Calculated properties

Task: estimate the RPBE//r²SCAN+rVV10 result for hydroxylated monoclinic HfO2(001), with 7.6 bridging OH per nm², after replacing 3.8 OH per nm² by Br (1.05 nm² slab cell).
Answer: shift of the vacuum level from the unmodified surface (against the potential deep in the slab) 1.08 eV

Q: What does r²SCAN+rVV10 give for TiO2 (anatase) (101) surface, clean before treatment, with O loss of 2.6 atoms/nm² compensated by 2 Cl per lost O (1.16 nm² slab cell)?
A: The shift of the vacuum level from the unmodified surface (against the potential deep in the slab) is 0.97 eV.

Task: estimate the r²SCAN+rVV10 result for H-capped Si0.5Ge0.5(100)-(2×1) (one H per dimer atom) after uptake of 2.4 HCl per nm² (1.23 nm² slab cell) (remark: a rebuilt layer, which a real surface needn't reach; one random arrangement of the alloy; this method missed its lab check on level shifts).
Answer: shift of the vacuum level from the unmodified surface (against the potential deep in the slab) 0.31 eV

Task: estimate the rev-vdW-DF2//r²SCAN+rVV10 result for initially bare wurtzite ZnO(10-10), after replacing 6.0 O per nm² by S (1.34 nm² cell).
Answer: shift of the vacuum level from the unmodified surface (against the potential deep in the slab) 0.26 eV